Relaxed structures from a DFT study of Ba on Al's site in YAl3N4 (Cm)

They can include metastable forms and reference structures, such as a clean host or a free molecule. Learned potentials proposed many of the starting structures, and made any amorphous part.

A periodic cell (Al26BaN36Y9, charge -1), relaxed in r2SCAN with forces of up to 0.25 eV/Å left:
72
Lattice="0 -9.8123 0 9.1326 0 5.0285 -8.6343 -4.9061 5.0669" pbc="T T T"
Y 0.058 -9.814 0.094
N 0.153 -4.908 1.281
N 0.14 -8.165 1.444
N 0.139 -1.65 1.448
Al 1.865 -4.907 2.018
Al 1.935 -8.071 2.078
Al 1.936 -1.744 2.078
Al -1.531 -8.117 2.295
Al -1.534 -1.692 2.295
Al -1.302 -4.907 2.445
N -1.951 -9.811 2.993
N 4.753 -8.186 3.345
N 4.753 -1.62 3.341
N -1.224 -6.575 3.407
N 4.711 -4.903 3.44
N -1.225 -3.238 3.403
N 1.643 -7.791 3.887
N 1.207 -4.907 3.856
N 1.649 -2.032 3.887
N -4.747 -9.809 3.962
N 7.172 -6.56 4.004
N -4.579 -6.526 3.976
N -4.578 -3.284 3.979
N 7.171 -3.25 4.004
Al 6.321 -8.183 4.407
Al 0.442 -6.501 4.404
Al 0.44 -3.316 4.402
Al 6.322 -1.626 4.402
Al -5.51 -11.477 4.478
Ba 0.297 -9.821 4.465
Al -5.514 -8.143 4.478
Al -5.501 -4.906 4.483
Al 6.309 -4.905 4.499
Y -2.862 -9.812 5.007
Y 3.096 -4.909 4.957
Y -2.648 -13.065 5.076
Y 3.406 -8.148 5.114
Y -2.649 -6.552 5.077
Y 3.412 -1.669 5.114
N 5.891 -8.067 6.346
N 5.891 -1.748 6.34
N -2.508 -11.394 6.389
N 3.364 -9.814 6.437
N -2.509 -8.226 6.386
N 3.34 -6.453 6.403
N -2.528 -4.902 6.395
N 3.339 -3.364 6.406
N -5.753 -11.411 6.453
N -5.75 -8.216 6.453
N 0.102 -6.548 6.516
N -5.825 -4.907 6.502
N 6.059 -4.905 6.519
N 0.1 -3.261 6.514
N 0.126 -9.808 7.078
Al 5.033 -6.468 7.118
Al 5.033 -3.344 7.121
Al 5.199 -9.814 7.177
Al -0.832 -4.905 7.154
Al -0.857 -11.415 7.255
Al -0.858 -8.204 7.253
Al -4.012 -11.437 7.496
Al -4.012 -8.183 7.496
Al 1.87 -6.521 7.499
Al -4.052 -4.903 7.462
Al 1.868 -3.288 7.499
Al 1.952 -9.812 7.63
N 2.036 -11.523 8.532
N 2.035 -8.099 8.531
N 1.991 -4.904 8.522
N -1.368 -4.903 9.041
Y 0.499 -11.48 10.076
Y 0.5 -8.146 10.075

A periodic cell (Al26BaN36Y9, charge +1), relaxed in r2SCAN with forces of up to 0.36 eV/Å left:
72
Lattice="0 -9.8123 0 9.1326 0 5.0285 -8.6343 -4.9061 5.0669" pbc="T T T"
Y 0.007 -0.056 0.01
N 0.088 -1.815 1.181
N 0.139 -4.984 1.278
N 0.175 -8.217 1.415
Al 1.773 -1.643 1.924
Al 1.977 -7.997 2.03
Al 1.864 -4.837 2.011
Al -1.424 -7.935 2.182
Al -1.386 -4.999 2.348
Al -1.357 -2.004 2.326
N 4.788 -8.169 3.297
N -1.144 -6.603 3.418
N 4.69 -4.921 3.438
N -1.368 -3.538 3.434
N 4.597 -1.635 3.476
N -0.64 -10.817 3.735
N 0.784 -11.337 3.806
N 1.864 -7.351 3.783
N -4.53 -9.81 3.934
N 1.295 -4.578 3.881
N -4.549 -6.502 4.031
N -4.599 -3.294 3.954
N 7.197 -0.038 3.986
N 7.172 -6.592 4.071
N 7.017 -3.226 4.083
Al 0.513 -6.209 4.284
Al 6.343 -8.219 4.371
Al -5.423 -11.447 4.467
Al -5.412 -8.152 4.532
Al -5.5 -4.892 4.484
Al 6.255 -4.946 4.518
Al 0.186 -3.236 4.481
Al 6.207 -1.615 4.55
Y -2.491 -9.908 4.832
Y 2.876 -1.704 4.897
Ba 0.479 -9.054 4.953
Y 3.482 -8.109 5.042
Y 3.162 -4.98 4.997
Y -2.736 -13.092 5.133
Y -2.611 -6.557 5.077
N 3.237 -9.893 6.277
N -2.555 -8.3 6.333
N 3.347 -3.254 6.29
N -5.747 -11.349 6.372
N -2.539 -11.332 6.377
N 3.38 -6.529 6.445
N -2.564 -4.96 6.438
N 0.06 -13.034 6.542
N 5.959 -8.215 6.495
N -5.786 -8.135 6.52
N 5.991 -4.953 6.497
N -5.859 -4.88 6.516
N 0.092 -6.544 6.568
N 6.019 -1.65 6.571
Al 4.974 -9.895 7.097
Al 5.02 -3.296 7.12
Al 5.025 -6.496 7.198
Al -0.864 -4.919 7.183
Al -0.91 -11.396 7.295
Al -4.057 -11.386 7.447
N 0.086 -9.762 7.38
Al -1.028 -8.174 7.378
Al -4.038 -8.204 7.508
Al 1.906 -6.551 7.53
Al -4.086 -4.939 7.499
Al 1.925 -3.276 7.486
Al 1.975 -9.826 7.671
N 2.146 -11.504 8.497
N 2.173 -8.145 8.537
N 2.008 -4.893 8.493
Y 0.469 -8.336 9.888
Y 0.592 -11.516 9.994

A periodic cell (Al26BaN36Y9, atomic moments summing to 0.8 μB), relaxed in r2SCAN with forces of up to 0.15 eV/Å left:
72
Lattice="0 -9.8123 0 9.1326 0 5.0285 -8.6343 -4.9061 5.0669" pbc="T T T"
Y 0.062 -9.815 0.1
N 0.147 -4.91 1.266
N 0.146 -8.162 1.451
N 0.149 -1.656 1.45
Al 1.861 -4.906 2.007
Al 1.943 -8.063 2.063
Al 1.946 -1.747 2.066
Al -1.53 -8.106 2.29
Al -1.531 -1.7 2.286
Al -1.305 -4.903 2.432
N -1.931 -9.811 2.978
N 4.754 -1.625 3.338
N 4.746 -8.179 3.35
N -1.227 -6.571 3.402
N 4.717 -4.901 3.433
N -1.223 -3.235 3.399
N 1.212 -4.907 3.843
N 1.663 -7.761 3.884
N 1.676 -2.053 3.886
N -4.716 -9.805 3.966
N 7.188 -6.556 3.999
N -4.579 -6.517 3.969
N -4.575 -3.281 3.97
N 7.192 -3.246 3.998
Ba 0.328 -9.813 4.399
Al 6.331 -8.176 4.403
Al 0.431 -6.487 4.405
Al 0.438 -3.324 4.401
Al 6.338 -1.626 4.396
Al -5.492 -11.47 4.47
Al -5.49 -8.144 4.469
Al -5.498 -4.899 4.476
Al 6.32 -4.901 4.495
Y 3.107 -4.895 4.943
Y -2.825 -9.804 5.009
Y -2.647 -13.07 5.073
Y 3.416 -8.139 5.119
Y -2.652 -6.542 5.076
Y 3.433 -1.65 5.115
N 5.882 -8.066 6.342
N 5.883 -1.737 6.333
N -5.757 -11.408 6.445
N -2.516 -11.401 6.385
N -5.756 -8.214 6.443
N -2.515 -8.211 6.384
N 3.338 -6.447 6.39
N -2.538 -4.896 6.41
N 3.338 -3.341 6.391
N 3.365 -9.807 6.467
N 0.097 -6.537 6.504
N -5.827 -4.904 6.505
N 6.057 -4.899 6.513
N 0.099 -3.255 6.5
N 0.116 -9.803 7.024
Al 5.035 -6.456 7.115
Al 5.035 -3.342 7.115
Al -0.861 -11.413 7.241
Al 5.254 -9.81 7.203
Al -0.859 -8.196 7.237
Al -0.831 -4.896 7.155
Al -4.017 -11.427 7.486
Al -4.018 -8.192 7.482
Al 1.864 -6.503 7.483
Al -4.065 -4.897 7.458
Al 1.864 -3.289 7.483
Al 1.909 -9.807 7.63
N 2.054 -11.508 8.501
N 2.06 -8.101 8.494
N 1.989 -4.896 8.516
N -1.365 -4.899 9.04
Y 0.519 -11.485 10.067
Y 0.524 -8.145 10.065

A periodic cell (Al26BaN36Y9, charge -1), relaxed in r2SCAN with forces of up to 0.28 eV/Å left:
72
Lattice="0 -9.8123 0 9.1326 0 5.0285 -8.6343 -4.9061 5.0669" pbc="T T T"
Y 0.003 -9.817 0.017
N -0.007 -8.123 1.293
N -0.005 -1.695 1.296
N 0.188 -4.911 1.373
Al 1.692 -8.178 2.008
Al 1.695 -1.636 2.009
Al 1.88 -4.908 2.105
Al -1.311 -4.91 2.444
Al -1.379 -8.172 2.472
Al -1.379 -1.645 2.473
N -1.167 -6.542 3.416
N 4.779 -4.906 3.369
N -1.166 -3.276 3.412
N -1.24 -9.814 3.463
N 4.738 -7.77 3.781
N 4.735 -2.037 3.78
N 1.259 -8.194 3.885
N 1.26 -1.619 3.885
N -4.602 -9.814 4.013
N -4.672 -6.508 3.98
N 1.349 -4.908 3.979
N -4.671 -3.31 3.979
Al 0.387 -9.814 4.441
Al -5.657 -4.909 4.403
Al 6.372 -4.906 4.415
Al -5.503 -11.46 4.492
Al -5.504 -8.17 4.493
Al 0.42 -6.538 4.462
Al 0.422 -3.28 4.461
Al 6.361 -8.092 4.57
Al 6.359 -1.719 4.568
Y -8.576 -11.406 5.044
Y -8.579 -8.225 5.046
Y -2.677 -6.566 4.964
Y 3.33 -4.916 5.017
Y -2.675 -3.246 4.96
Y 3.134 -11.49 5.104
Y -2.683 -9.812 5.127
Y 3.135 -8.147 5.101
N -2.127 -4.905 6.053
N -6.35 -4.907 6.211
N -2.546 -11.505 6.419
N 3.396 -9.817 6.4
N -2.546 -8.12 6.421
N 3.365 -6.512 6.419
N 3.364 -3.32 6.417
N -5.827 -11.48 6.523
N 0.123 -9.813 6.489
N -5.827 -8.149 6.523
N 0.199 -6.604 6.491
N 6.042 -4.909 6.487
N 0.2 -3.211 6.491
N 6.029 -8.172 6.591
N 6.027 -1.646 6.591
Al -0.823 -11.464 7.136
Al -0.825 -8.162 7.138
Al 5.055 -6.536 7.133
Al -0.678 -4.906 7.108
Al 5.054 -3.284 7.131
Al 5.075 -9.815 7.16
Al -4.024 -11.406 7.545
Al 1.907 -9.815 7.493
Al -4.025 -8.218 7.546
Al 1.882 -6.556 7.479
Ba -4.1 -4.905 7.466
Al 1.882 -3.266 7.48
N 1.879 -4.911 8.389
N 2.046 -11.446 8.465
N 2.044 -8.187 8.468
N -1.329 -11.414 9.007
N -1.331 -8.207 9.009
N -1.493 -4.905 8.983

A periodic cell (Al26BaN36Y9, charge +1), relaxed in r2SCAN with forces of up to 0.22 eV/Å left:
72
Lattice="0 -9.8123 0 9.1326 0 5.0285 -8.6343 -4.9061 5.0669" pbc="T T T"
Y 0.298 -9.793 0.198
N 0.081 -8.053 1.407
N 0.198 -4.896 1.377
N 0.096 -1.678 1.415
N 2.391 -9.682 2.052
Al 1.896 -4.886 2.12
Al 1.797 -1.687 2.161
Al 1.7 -7.962 2.278
Al -1.311 -4.911 2.425
Al -1.351 -8.157 2.534
Al -1.347 -1.62 2.503
N 4.858 -4.883 3.346
N -1.223 -9.807 3.502
N -1.248 -6.481 3.528
N -1.181 -3.287 3.451
N 4.864 -1.84 3.617
N 4.85 -7.869 3.713
N -4.581 -6.601 3.799
N -4.541 -3.307 3.9
N -4.552 -9.83 4.006
N 1.341 -4.911 3.999
N 1.266 -1.677 4.038
N 1.194 -8.106 4.085
Al -5.52 -4.952 4.087
Al 6.436 -4.893 4.412
Al -5.436 -11.471 4.48
Al 0.404 -9.823 4.501
Al -5.466 -8.189 4.474
Al 0.446 -3.29 4.492
Al 6.468 -1.665 4.534
Al 6.48 -8.115 4.577
Al 0.385 -6.488 4.56
Y -8.53 -11.403 5.049
Y 3.207 -8.213 5.027
Y -2.778 -6.457 5.021
Y 3.346 -4.927 4.974
Y -2.612 -3.36 4.981
Y 3.259 -1.634 5.016
Y -2.661 -9.829 5.148
Y -8.535 -8.166 5.083
N -5.96 -5.316 5.821
N -2.531 -8.036 6.346
N 3.407 -6.556 6.338
N 3.437 -3.297 6.35
N -2.543 -11.626 6.372
N 3.422 -9.831 6.403
N 6.083 -4.917 6.435
N 0.098 -9.824 6.522
N 6.115 -8.2 6.538
N 0.149 -6.56 6.532
N 0.144 -3.26 6.493
N 6.099 -1.628 6.529
N -5.785 -11.451 6.572
N -5.775 -8.191 6.576
Al 5.139 -6.597 7.019
Al 5.152 -3.256 7.049
Al -0.814 -11.474 7.143
Al 5.121 -9.821 7.145
Al -0.815 -8.157 7.141
Ba -3.738 -4.787 7.266
Al 1.943 -6.653 7.415
Al 1.952 -3.193 7.397
Al -3.998 -11.407 7.549
Al 1.929 -9.835 7.488
Al -3.997 -8.174 7.529
Al -0.12 -4.907 7.456
N 1.804 -4.913 8.223
N 2.101 -11.472 8.466
N 2.066 -8.21 8.468
N -1.292 -11.416 8.993
N -1.292 -8.185 8.995
N -1.26 -4.884 9

A periodic cell (Al26BaN36Y9, charge +1, atomic moments summing to 1.3 μB), relaxed in r2SCAN with forces of up to 0.24 eV/Å left:
72
Lattice="0 -9.8123 0 9.1326 0 5.0285 -8.6343 -4.9061 5.0669" pbc="T T T"
Y 0.189 -0.035 0.127
N 0.126 -8.143 1.391
N 0.223 -4.912 1.373
N 0.052 -1.704 1.42
N 2.34 -9.784 1.944
Al 1.914 -4.896 2.12
Al 1.712 -1.751 2.209
Al 1.741 -8 2.256
Al -1.284 -4.908 2.428
Al -1.362 -11.448 2.538
Al -1.323 -8.192 2.51
N 4.853 -4.904 3.349
N -1.154 -6.527 3.444
N -1.216 -9.809 3.522
N -1.178 -3.312 3.469
N 4.842 -7.912 3.677
N 4.835 -1.904 3.692
N -4.542 -6.531 3.838
N -4.58 -3.273 3.881
N -4.555 -9.793 4.026
Al -5.544 -4.907 4.023
N 1.365 -4.907 3.998
N 1.239 -11.493 4.055
N 1.255 -8.136 4.066
Al 6.434 -4.9 4.419
Al -5.445 -11.441 4.476
Al 0.407 -9.816 4.526
Al -5.448 -8.132 4.486
Al 0.439 -6.506 4.52
Al 0.431 -3.305 4.518
Al 6.456 -8.111 4.553
Al 6.451 -1.704 4.568
Y -2.652 -6.467 4.948
Y 3.368 -4.894 4.985
Y -2.671 -3.319 4.966
Y -8.519 -11.443 5.071
Y 3.224 -11.436 5.06
Y -8.51 -8.185 5.078
Y 3.247 -8.179 5.062
Y -2.659 -9.793 5.173
N -6.143 -5.248 5.707
N -2.52 -11.582 6.393
N 3.436 -9.807 6.425
N -2.528 -8.004 6.398
N 3.429 -6.517 6.365
N 6.1 -4.899 6.444
N 3.424 -3.279 6.377
N 0.111 -9.803 6.536
N 6.124 -8.194 6.53
N 0.158 -6.563 6.497
N 0.155 -3.236 6.501
N -5.774 -11.464 6.565
N -5.781 -8.161 6.587
N 6.1 -1.615 6.553
Al 5.163 -6.567 7.03
Al 5.147 -3.237 7.051
Al -0.811 -11.457 7.155
Al 5.13 -9.806 7.168
Al -0.815 -8.147 7.159
Ba -3.726 -4.914 7.305
Al 1.928 -12.977 7.409
Al 1.934 -6.635 7.402
Al -0.16 -4.9 7.395
Al 1.934 -9.802 7.497
Al -3.978 -11.43 7.55
Al -3.992 -8.188 7.55
N 1.78 -4.898 8.196
N 2.085 -11.434 8.473
N 2.09 -8.17 8.467
N -1.283 -11.421 9.014
N -1.278 -8.195 9.018
N -1.314 -4.908 8.953

A periodic cell (Al26BaN36Y9, charge +3, atomic moments summing to 1.3 μB), relaxed in r2SCAN with forces of up to 0.28 eV/Å left:
72
Lattice="0 -9.8123 0 9.1326 0 5.0285 -8.6343 -4.9061 5.0669" pbc="T T T"
Y 0.044 -3.262 0.027
N -0.121 -8.078 1.229
N 0.142 -4.883 1.407
N 0.151 -1.638 1.377
N 2.699 -6.542 1.573
N 2.831 -3.255 1.567
N 2.324 -9.714 1.865
Al 1.505 -7.938 2.246
Al 1.779 -4.83 2.208
Al 1.719 -1.808 2.286
Al -1.333 -4.91 2.51
Al -1.321 -1.606 2.477
Al -1.356 -8.149 2.627
Ba 4.96 -9.213 2.81
N -1.178 -3.235 3.449
N -1.133 -9.804 3.48
N 4.716 -4.914 3.509
N -1.245 -6.524 3.555
N 4.852 -1.749 3.601
N -4.562 -3.252 3.835
N -4.593 -6.586 3.868
N -4.553 -9.819 4.002
N 7.246 -6.626 4.036
Al -5.418 -4.911 3.974
N 1.268 -11.468 4.081
N 1.22 -8.111 4.076
N 1.247 -4.889 4.052
Al -5.442 -11.46 4.288
Al -5.479 -8.186 4.47
Al 6.352 -4.954 4.524
Al 0.416 -9.822 4.57
Al 0.338 -6.489 4.626
Al 0.375 -3.263 4.572
Al 6.441 -1.698 4.569
Y -8.487 -11.285 4.992
Al 7.068 -8.21 5.031
Y 3.257 -8.099 4.979
Y -2.681 -3.283 4.982
Y 3.26 -11.421 5.051
Y -2.598 -9.844 5.079
Y -2.771 -6.534 5.149
Y -8.297 -4.936 5.094
Y 3.196 -4.874 5.097
N -5.604 -4.881 5.869
N 3.391 -9.682 6.34
N -2.189 -4.867 6.299
N -2.565 -8.227 6.439
N 3.414 -6.595 6.353
N 3.431 -3.225 6.378
N -2.67 -11.534 6.502
N 6.056 -4.927 6.508
N 6.087 -1.596 6.535
N 0.156 -13.033 6.555
N 0.068 -9.848 6.561
N 6.077 -8.202 6.617
N 0.167 -6.611 6.592
Al 5.162 -3.232 7.039
Al 5.089 -9.803 7.144
Al 5.133 -6.576 7.099
Al -0.887 -11.504 7.203
Al -0.855 -8.207 7.195
Al -0.601 -4.92 7.193
Al -4.218 -11.009 7.26
Al 1.898 -3.209 7.411
Al 1.885 -9.777 7.452
Al 1.907 -6.633 7.452
Al -3.993 -8.14 7.613
N 2.011 -4.912 8.255
N 2.085 -11.419 8.397
N 2.041 -8.206 8.513
N -1.368 -8.259 9.058
N -1.232 -4.909 9.134

A periodic cell (Al26BaN36Y9, atomic moments summing to 0.7 μB), relaxed in r2SCAN with forces of up to 0.32 eV/Å left:
72
Lattice="0 -9.8123 0 9.1326 0 5.0285 -8.6343 -4.9061 5.0669" pbc="T T T"
Y 0.36 -9.803 0.208
N 0.079 -8.055 1.388
N 0.201 -4.892 1.381
N 0.087 -1.692 1.417
N 2.366 -9.707 2.061
Al 1.896 -4.891 2.124
Al 1.787 -1.683 2.174
Al 1.699 -7.995 2.268
Al -1.304 -4.908 2.439
Al -1.344 -11.437 2.515
Al -1.346 -8.166 2.514
N 4.856 -4.897 3.355
N -1.221 -9.802 3.504
N -1.215 -6.504 3.488
N -1.187 -3.293 3.458
N 4.868 -7.864 3.712
N 4.864 -1.916 3.693
N -4.591 -6.591 3.766
N -4.594 -3.287 3.863
N -4.553 -9.82 4.011
N 1.335 -4.909 4.002
N 1.236 -1.683 4.045
N 1.197 -8.11 4.08
Al -5.524 -4.946 4.094
Al 6.435 -4.898 4.42
Al -5.452 -11.457 4.468
Al 0.398 -9.817 4.505
Al -5.462 -8.17 4.464
Al 0.422 -3.297 4.512
Al 6.486 -8.12 4.57
Al 0.388 -6.494 4.554
Al 6.478 -1.682 4.567
Y -2.763 -6.464 4.949
Y -2.682 -3.321 4.944
Y 3.22 -8.209 4.999
Y 3.345 -4.91 4.965
Y 3.23 -1.627 5.017
Y -8.52 -11.398 5.053
Y -8.514 -8.168 5.083
Y -2.655 -9.803 5.163
N -5.968 -5.306 5.789
N 3.402 -6.555 6.305
N 3.422 -3.282 6.338
N -2.526 -11.588 6.389
N 3.429 -9.816 6.4
N -2.526 -8.019 6.384
N 6.082 -4.911 6.438
N 0.102 -9.813 6.529
N 6.114 -8.201 6.531
N 0.159 -6.562 6.529
N 0.156 -3.249 6.512
N 6.103 -1.627 6.546
N -5.787 -11.456 6.573
N -5.772 -8.189 6.588
Al 5.129 -6.596 6.996
Al 5.135 -3.246 7.039
Al 5.125 -9.815 7.148
Al -0.816 -11.471 7.152
Al -0.819 -8.143 7.157
Ba -3.74 -4.884 7.326
Al 1.949 -6.644 7.399
Al 1.948 -3.185 7.399
Al 1.927 -9.816 7.475
Al -3.982 -8.191 7.546
Al -0.119 -4.908 7.454
Al -3.975 -11.419 7.555
N 1.809 -4.91 8.198
N 2.091 -11.449 8.454
N 2.073 -8.196 8.459
N -1.277 -11.413 9.01
N -1.272 -8.198 9.02
N -1.254 -4.901 9.006

A periodic cell (Al26BaN36Y9, charge +2, atomic moments summing to 0.7 μB), relaxed in r2SCAN with forces of up to 0.29 eV/Å left:
72
Lattice="0 -9.8123 0 9.1326 0 5.0285 -8.6343 -4.9061 5.0669" pbc="T T T"
Y 0.201 -0.036 0.154
N 0.137 -8.146 1.406
N 0.214 -4.92 1.366
N 0.067 -1.712 1.426
N 2.391 -9.787 1.961
Al 1.905 -4.898 2.119
Al 1.723 -1.757 2.218
Al 1.753 -7.998 2.267
Al -1.295 -4.914 2.413
Al -1.325 -8.197 2.512
Al -1.36 -1.639 2.529
N 4.853 -4.893 3.341
N -1.228 -9.818 3.521
N -1.175 -6.526 3.459
N -1.194 -3.323 3.481
N 4.843 -7.931 3.661
N 4.838 -1.852 3.656
N -4.529 -6.541 3.847
N -4.564 -3.266 3.886
N -4.557 -9.798 4.024
Al -5.526 -4.909 4.025
N 1.354 -4.912 3.997
N 1.241 -11.496 4.065
N 1.254 -8.14 4.075
Al 6.433 -4.897 4.412
Al -5.455 -11.438 4.48
Al 0.399 -9.82 4.525
Al -5.453 -8.143 4.491
Al 0.435 -6.511 4.522
Al 0.431 -3.307 4.516
Al 6.46 -8.116 4.56
Al 6.453 -1.688 4.565
Y -2.652 -6.458 4.957
Y 3.355 -4.902 4.984
Y -2.671 -3.32 4.979
Y -8.537 -11.451 5.07
Y 3.233 -11.43 5.052
Y -8.533 -8.193 5.074
Y 3.249 -8.188 5.063
Y -2.669 -9.783 5.167
N -6.09 -5.254 5.733
N -2.535 -11.595 6.365
N 3.424 -9.812 6.427
N -2.542 -7.978 6.365
N 3.431 -6.521 6.368
N 6.095 -4.902 6.438
N 3.427 -3.281 6.369
N 0.093 -9.802 6.533
N 6.123 -8.195 6.528
N 0.138 -6.543 6.498
N 0.133 -3.254 6.5
N 6.098 -1.617 6.545
N -5.775 -11.465 6.568
N -5.785 -8.164 6.584
Al 5.168 -6.57 7.033
Al 5.152 -3.24 7.046
Al -0.814 -11.458 7.146
Al -0.819 -8.14 7.148
Al 5.123 -9.807 7.165
Ba -3.656 -4.884 7.283
Al 1.939 -12.976 7.409
Al 1.941 -6.636 7.408
Al -0.108 -4.898 7.443
Al -3.997 -11.423 7.542
Al 1.925 -9.802 7.504
Al -4.011 -8.175 7.538
N 1.793 -4.896 8.22
N 2.075 -11.438 8.475
N 2.08 -8.168 8.473
N -1.301 -11.424 8.996
N -1.299 -8.184 8.998
N -1.299 -4.902 8.964

A periodic cell (Al26BaN36Y9, charge +2, atomic moments summing to 2 μB), relaxed in r2SCAN with forces of up to 0.25 eV/Å left:
72
Lattice="0 -9.8123 0 9.1326 0 5.0285 -8.6343 -4.9061 5.0669" pbc="T T T"
Y 0.13 -9.814 0.102
N 0.114 -8.138 1.392
N 0.229 -4.906 1.376
N 0.114 -1.675 1.395
N 2.348 -9.807 1.882
Al 1.918 -4.905 2.119
Al 1.697 -7.958 2.274
Al 1.699 -1.849 2.275
Al -1.277 -4.909 2.432
Al -1.334 -8.189 2.517
Al -1.333 -1.628 2.519
N 4.844 -4.908 3.342
N -1.209 -9.814 3.516
N -1.155 -6.526 3.45
N -1.154 -3.292 3.451
N 4.824 -7.912 3.692
N 4.824 -1.901 3.694
N -4.571 -6.534 3.863
Al -5.538 -4.907 3.909
N -4.572 -3.281 3.868
N -4.548 -9.812 4.033
N 1.371 -4.904 3.998
N 1.258 -11.481 4.069
N 1.255 -8.138 4.069
Al 6.425 -4.905 4.414
Al -5.449 -11.456 4.47
Al 0.4 -9.81 4.54
Al -5.45 -8.168 4.467
Al 0.434 -6.499 4.527
Al 0.436 -3.309 4.527
Al 6.442 -8.094 4.564
Al 6.443 -1.716 4.566
Y -2.658 -6.477 4.949
Y 3.375 -4.906 4.988
Y -2.656 -3.334 4.952
Y 3.242 -11.454 5.09
Y -8.526 -11.43 5.069
Y -8.527 -8.193 5.071
Y 3.242 -8.178 5.085
Y -2.649 -9.814 5.177
N -6.031 -4.926 5.7
N -2.529 -11.609 6.392
N 3.44 -9.815 6.44
N -2.531 -8.014 6.395
N 3.422 -6.514 6.393
N 6.105 -4.908 6.45
N 3.427 -3.305 6.397
N 0.108 -9.81 6.534
N 6.118 -8.194 6.539
N 0.152 -6.57 6.496
N 0.155 -3.238 6.495
N 6.118 -1.618 6.543
N -5.783 -11.48 6.577
N -5.783 -8.142 6.577
Al 5.162 -6.572 7.039
Al 5.166 -3.244 7.04
Al -0.821 -11.464 7.156
Al 5.138 -9.813 7.174
Al -0.822 -8.156 7.157
Ba -3.668 -4.904 7.33
Al 1.915 -12.979 7.406
Al 1.913 -6.651 7.406
Al -0.176 -4.905 7.372
Al 1.928 -9.815 7.502
Al -3.984 -11.439 7.552
Al -3.986 -8.188 7.554
N 1.768 -4.908 8.209
N 2.078 -11.448 8.475
N 2.077 -8.183 8.473
N -1.328 -4.905 8.944
N -1.289 -11.422 9.014
N -1.29 -8.199 9.014

A periodic cell (Al26BaN36Y9, charge -1), relaxed in r2SCAN with forces of up to 0.15 eV/Å left:
72
Lattice="0 -9.8123 0 9.1326 0 5.0285 -8.6343 -4.9061 5.0669" pbc="T T T"
Y 0.035 -9.812 0.048
N 0.112 -8.135 1.334
N 0.182 -4.907 1.328
N 0.113 -1.678 1.336
Al 1.822 -8.169 2.046
Al 1.823 -1.642 2.048
Al 1.882 -4.906 2.077
Al 4.392 -9.812 2.421
Al -1.344 -8.165 2.464
Al -1.269 -4.907 2.477
Al -1.344 -1.647 2.465
N -1.229 -9.812 3.448
N 4.747 -4.906 3.4
N 4.692 -8.202 3.475
N -1.169 -6.532 3.461
N -1.168 -3.28 3.459
N 4.689 -1.61 3.473
N -4.729 -13.067 3.923
N 1.307 -8.225 3.856
N -4.733 -6.558 3.922
N 1.3 -4.905 3.935
N 1.308 -1.586 3.858
N -4.579 -9.811 4.03
Al 0.412 -9.812 4.413
Al 0.461 -6.615 4.436
Al 6.34 -4.906 4.45
Al 0.461 -3.198 4.436
Al -5.517 -11.423 4.506
N 7.073 -9.814 4.48
Al -5.519 -8.203 4.508
Al -5.529 -4.906 4.497
Al 6.264 -8.173 4.622
Al 6.261 -1.641 4.623
Y -2.804 -13.028 4.937
Y -2.808 -6.598 4.936
Y 3.227 -4.906 5.005
Y 3.147 -11.443 5.065
Y -2.654 -9.813 5.133
Y 3.144 -8.186 5.064
N -3.138 -4.907 6.079
N 0.446 -12.705 6.349
N 0.453 -6.925 6.347
N 3.437 -6.525 6.335
N 3.436 -3.29 6.338
N -2.507 -11.513 6.42
N 3.38 -9.813 6.418
N -2.505 -8.111 6.42
N -5.788 -11.458 6.53
N 0.12 -9.813 6.493
N -5.787 -8.166 6.53
N -5.979 -4.906 6.486
N 6.078 -4.906 6.53
N 6.007 -8.131 6.627
N 6.007 -1.68 6.625
Al -0.767 -11.417 7.093
Al -0.765 -8.209 7.092
Al 5.072 -6.523 7.126
Ba -0.854 -4.912 7.137
Al 5.073 -3.289 7.127
Al 5.077 -9.812 7.184
Al -3.997 -11.486 7.532
Al 1.881 -9.813 7.502
Al -3.997 -8.139 7.533
Al 1.991 -6.608 7.476
Al 1.988 -3.209 7.477
N 1.973 -4.909 8.418
N 2.035 -11.413 8.514
N 2.034 -8.215 8.515
N -1.437 -11.472 9.011
N -1.438 -8.15 9.011
Y 0.494 -11.443 10.069
Y 0.492 -8.184 10.071

A periodic cell (Al26BaN36Y9, charge +1), relaxed in r2SCAN with forces of up to 0.23 eV/Å left:
72
Lattice="0 -9.8123 0 9.1326 0 5.0285 -8.6343 -4.9061 5.0669" pbc="T T T"
Y -0.009 -3.346 0.056
N 0.117 -8.214 1.317
N 0.159 -5.065 1.303
N 0.225 -1.643 1.319
N 2.758 -6.562 1.543
Al 1.808 -8.198 2.088
Al 1.807 -4.956 2.127
Al 1.889 -1.694 2.113
Al -1.351 -1.634 2.267
Al -1.349 -8.274 2.447
Al -1.338 -5.054 2.394
Al 4.427 -9.68 2.614
N -1.339 -3.321 3.052
N -1.276 -9.962 3.448
N 4.676 -1.514 3.439
N 4.631 -8.073 3.476
N -1.283 -6.673 3.517
N 4.613 -4.784 3.534
N 1.245 -8.315 3.885
N 1.255 -1.731 3.937
N -4.632 -9.912 3.997
N 1.147 -4.941 3.985
N -4.751 -3.386 4.013
N 7.202 -3.288 3.989
N -4.465 -6.695 4.126
Al 0.164 -3.279 4.181
N 7.076 -9.804 4.289
Al 0.354 -9.935 4.463
Al 0.391 -6.706 4.467
Al 6.268 -4.928 4.458
Al 6.292 -1.624 4.504
Y -2.79 -12.317 4.604
Al -5.514 -8.27 4.57
Al 6.229 -8.193 4.559
Al -5.577 -11.383 4.684
Al -5.414 -5.131 4.671
Y -2.746 -9.25 4.966
Y 3.099 -8.273 5.111
Y 3.108 -5.063 5.105
Y -8.601 -4.959 5.08
Y 3.167 -1.809 5.064
Y -2.563 -6.033 5.217
N -0.879 -12.736 5.791
N -1.927 -4.048 5.833
N -2.874 -10.919 6.31
N 3.309 -9.965 6.387
N 0.491 -6.92 6.405
N 3.513 -3.443 6.393
N 0.071 -9.889 6.533
N -2.472 -7.78 6.505
N 3.5 -6.679 6.459
N 6.09 -5.084 6.463
N 5.979 -1.714 6.514
N 6.015 -8.263 6.597
N -5.805 -8.23 6.563
N -5.777 -4.94 6.582
Al -1.217 -11.245 7.005
Al 5.268 -3.44 7.003
Al 5.018 -9.908 7.136
Al -0.768 -8.164 7.158
Al 5.156 -6.663 7.221
Ba -0.071 -4.569 7.285
Al -4.14 -11.316 7.536
Al 1.847 -9.963 7.52
Al -4.008 -8.096 7.544
Al 2.058 -6.797 7.56
Al 2.799 -3.418 8.027
N 2.055 -11.6 8.549
N 2.037 -8.368 8.579
N 2.209 -5.132 8.599
N -1.552 -11.483 8.906
Y 0.392 -11.533 9.992
